Computed values

Q: What does transition-state theory on ωB97M-V//r2SCAN+rVV10 give for bis(cyclopentadienyl)ruthenium adsorbed on α-cristobalite SiO₂(101) at a coverage of 4.9 Cl nm⁻² (1.63 nm² cell, gas at 10 Pa) (remark: not checked against measurements)?
A: The log10 of the equilibrium fractional coverage by the intact molecule, ignoring reactions (250 °C) is -7.6.

Task: estimate the transition-state theory on r2SCAN+rVV10 result for the reaction [C4H9O3P]H* + HfCl4 → [C4H9O3P]HfCl3* + HCl at a full inhibitor layer of butylphosphonic acid (bound by BuPO3H2 + OH* → PC4H10O3* + H2O; 1.4 per nm²), less one molecule per cell, on amorphous WO3 with 4.1 OH per nm² (a model of tungsten's native oxide) (1.46 nm² cell, gas at 10 Pa) (remark: not checked against measurements; one patch of a glass that a learned potential made; with estimated vibrations).
Answer: log10 of the net rate per site in s⁻¹, ignoring competing reactions (150 °C) 4.2, log10 of the net rate per site in s⁻¹, ignoring competing reactions (250 °C) 4.1 and log10 of the net rate per site in s⁻¹, ignoring competing reactions (350 °C) 4.1

Task: estimate the r2SCAN+rVV10 result for the reaction Ru(tmm)(CO)3 → RuC7H6O3* (in which the surface's O-H bond parts; Ru(tmm)(CO)3 = tricarbonyl(trimethylenemethane)ruthenium) on hydroxylated monoclinic HfO2(-111), with 2.3 terminal OH and 2.3 bridging OH per nm² (1.31 nm² cell).
Answer: Bader charge of the reacting O atom at the transition state -1.23 e, Bader charge of the reacting H atom at the transition state 0.65 e and Bader charge of the reacting C atom at the transition state 1.06 e

Q: What does transition-state theory on optB88-vdW//r2SCAN+rVV10 give for the reaction C2H5S* + H2 → EtSH + H* at a full inhibitor layer of ethanethiol (bound by EtSH → C2H5S* + ½ H2; 6.1 per nm²) on W (110), bare (1.48 nm² cell, gas at 10 Pa) (remark: r2SCAN+rVV10 missed its lab check on layers' densities and losses; a higher saddle may lie on the way; an unconfirmed saddle; the loss may only thin the layer; the saddle covers only an earlier part of the step)?
A: The log10 of the net rate per site in s⁻¹, ignoring competing reactions (150 °C) is -12.0, the log10 of the net rate per site in s⁻¹, ignoring competing reactions (250 °C) is -8.4, the log10 of the net rate per site in s⁻¹, ignoring competing reactions (350 °C) is -6.0 and the log10 of the net rate per site in s⁻¹, ignoring competing reactions (450 °C) is -4.2.

Q: What does transition-state theory on r2SCAN+rVV10 give for tetrakis(dimethylamido)hafnium adsorbed on a full inhibitor layer of aniline (bound by aniline → C6H6N* + ½ H2; 3.4 per nm²), less one molecule per cell, on clean tungsten-terminated WC(0001) (0.88 nm² cell) (remark: not checked against measurements; crowded by its periodic images; the layer has a lower form; with estimated vibrations)?
A: The Arrhenius activation energy of molecular desorption (250 °C) is 1.10 eV, the log10 of the prefactor of molecular desorption in s⁻¹ (250 °C) is 19.1, the log10 of the rate constant of molecular desorption in s⁻¹ (150 °C) is 6.0, the log10 of the rate constant of molecular desorption in s⁻¹ (250 °C) is 8.5 and the log10 of the rate constant of molecular desorption in s⁻¹ (350 °C) is 10.2.

Task: estimate the optB88-vdW//r2SCAN+rVV10 result for the reaction N-H* + Ru(tmm)(CO)3 → N-Ru(CO)3(tmm·H)* (Ru(tmm)(CO)3 = tricarbonyl(trimethylenemethane)ruthenium) at a full inhibitor layer of pinacolborane (bound by HBpin + H* → BC6H12O2* + H2; 1.7 per nm²) on a-Si₃N₄ surface bearing 4.3 NH₂ groups and 4.3 NH groups per nm² (1.16 nm² cell) (remark: not checked against measurements; its edge-sharing tetrahedra may be unusually reactive; one patch of a glass that a learned potential made; the slab has a lower form).
Answer: transition-state energy (relative to the separated reactants) 0.50 eV, activation barrier (from the adsorbed state) 1.26 eV, shift of the transition-state energy by the inhibitor (inhibited less uninhibited surface, each at its best site) 0.37 eV and reaction energy (from the separated reactants to the adsorbed products) 0.05 eV

Q: What does rev-vdW-DF2//r2SCAN+rVV10 give for the reaction [C4H9S]* + Si(OH)(OtBu)3 → OH* + [C4H9S]Si(OtBu)3 (Si(OH)(OtBu)3 = tris(tert-butoxy)(hydroxy)silane) at a full inhibitor layer of butanethiol (bound by BuSH → C4H9S* + ½ H2; 6.1 per nm²), less one molecule per cell, on Cu (111), bare (1.48 nm² cell) (remark: not checked against measurements; a surface atom is drawn up, over an unknown barrier; an inhibitor lifts off the surface, over an unknown barrier; from a constrained structure, not a true saddle)?
A: The transition-state energy (relative to the separated reactants) is 3.29 eV and the activation barrier (from the adsorbed state) is 3.84 eV.

Task: estimate the transition-state theory on rev-vdW-DF2//r2SCAN+rVV10 result for the reaction MoCl5 → MoCl4* + Cl* at a full inhibitor layer of CF3C2H4SH (bound by CF3C2H4SH → C3H4SF3* + ½ H2; 5.6 per nm²), less one molecule per cell, on clean (100)-oriented TiN surface (1.78 nm² cell, gas at 10 Pa) (remark: not checked against measurements; a product has no bond to the surface, and might desorb; with estimated vibrations).
Answer: log10 of the reverse rate constant in s⁻¹ (400 °C) -0.8

Task: estimate the rev-vdW-DF2//r2SCAN+rVV10 result for (tert-butylimido)tris(dimethylamido)tantalum adsorbed on a full inhibitor layer of (dimethylamino)trimethylsilane (bound by SiMe3(NMe2) → SiC5H14N* + ½ H2; 2.0 per nm²), less one molecule per cell, on bare Mo(110) (1.54 nm² cell) (remark: not checked against measurements).
Answer: molecular adsorption energy (negative if bound) -2.24 eV

Q: What does transition-state theory on r2SCAN+rVV10 give for the reaction Ru(acac)2* + H2 → RuH(acac)* + Hacac on amorphous Ta2O5 with 4.7 OH per nm², carrying the product of O-H* + Ru(acac)3 → O-Ru(acac)2* + Hacac (1.27 nm² cell, gas at 10 Pa) (remark: not checked against measurements; one patch of a glass that a learned potential made; the slab has a lower form)?
A: The Arrhenius activation energy of desorption of the gaseous product (250 °C) is 0.58 eV, the log10 of the prefactor of desorption of the gaseous product in s⁻¹ (250 °C) is 18.6 and the log10 of the rate constant of desorption of the gaseous product in s⁻¹ (250 °C) is 13.0.

Task: estimate the rev-vdW-DF2//r2SCAN+rVV10 result for tricarbonyl(trimethylenemethane)ruthenium adsorbed on a full inhibitor layer of acetylacetone (enol) (bound by Hacac + OH* → C5H7O2* + H2O; 2.5 per nm²) on disordered RuO2 layer on Ru(0001), with 3.8 OH per nm² (a model of ruthenium's native oxide) (1.57 nm² cell) (remark: not checked against measurements; its electronic state is in doubt; one patch of a glass that a learned potential made).
Answer: molecular adsorption energy (negative if bound) -0.83 eV

Q: What does rev-vdW-DF2//r2SCAN+rVV10 give for the reaction Ru(cymene)(chd) → C16H21Ru* + H* (by C-H scission, and then H2O leaves to the gas, taking the surface's OH with it; Ru(cymene)(chd) = (1,3-cyclohexadiene)(p-cymene)ruthenium) on Cu₂O(100) with a bridging OH density of 5.6 nm⁻², as a model of the native oxide on Cu (1.43 nm² cell) (remark: r2SCAN+rVV10 missed its lab check on barriers; a lower path may exist)?
A: The transition-state energy (relative to the separated reactants) is 0.52 eV.

Task: estimate the transition-state theory on optB88-vdW//r2SCAN+rVV10 result for the reaction Si-H* + MoOCl4 → Si-(MoOCl4·H)* on Si(100)-(2×1), with one NH2 and one H on each dimer, and every NH2 on the same side of the row (1.18 nm² cell, gas at 10 Pa) (remark: r2SCAN+rVV10 missed its lab check on sticking probabilities; an electron probably moves on adsorption; with estimated vibrations).
Answer: log10 of the rate constant of the reaction from the adsorbed state in s⁻¹ (250 °C) 2.5

Q: What does transition-state theory on optB88-vdW//r2SCAN+rVV10 give for the reaction Mo(NMe2)3* + H2 → MoH(NMe2)2* + HNMe2 on amorphous MoO3 with 4.1 OH per nm² (a model of molybdenum's native oxide), carrying the product of O-H* + Mo(NMe2)4 → O-Mo(NMe2)3* + HNMe2 (1.46 nm² cell, gas at 10 Pa) (remark: not checked against measurements; a spin crossing wasn't calculated; includes a rearrangement of the surface; its electronic state is in doubt; one patch of a glass that a learned potential made; the precursor's own reaction is doubtful)?
A: The Arrhenius activation energy of the reaction from the adsorbed state (250 °C) is 1.01 eV and the log10 of the rate constant of the reaction from the adsorbed state in s⁻¹ (250 °C) is 2.6.

Q: What does r2SCAN+rVV10 give for the reaction MoO2Cl2 → MoO2Cl* + Cl* at a full inhibitor layer of butanethiol (bound by BuSH → C4H9S* + H*; 3.6 per nm²), less one molecule per cell, on clean CoSi₂(111) surface with Si-Co-Si trilayer termination (1.10 nm² cell) (remark: not checked against measurements)?
A: The transition-state energy (relative to the separated reactants) is -2.16 eV, the activation barrier (from the adsorbed state) is 0.28 eV, the shift of the transition-state energy by the inhibitor (inhibited less uninhibited surface, each at its best site) is 1.12 eV and the reaction energy (from the separated reactants to the adsorbed products) is -2.30 eV.

Task: estimate the transition-state theory on HSE06-D3(BJ)//r2SCAN+rVV10 result for the reaction [C8H17O3P]H* + MoO2Cl2 → [C8H17O3P]MoO2Cl* + HCl at a full inhibitor layer of octylphosphonic acid (bound by OctPO3H2 → OctPO3H2*; 4.5 per nm²), less one molecule per cell, on a-Al₂O₃ with a surface OH coverage of 7.2 per nm² (1.11 nm² cell, gas at 10 Pa) (remark: not checked against measurements; from a constrained structure, not a true saddle; one patch of a glass that a learned potential made; the products lie above the transition state; the reference layer relaxed to a lower form; the slab has a lower form; with estimated vibrations).
Answer: Arrhenius activation energy of the reaction from the adsorbed state (400 °C) 0.57 eV, log10 of the rate constant of the reaction from the adsorbed state in s⁻¹ (400 °C) 8.9 and log10 of the reaction probability per collision (400 °C) -3.1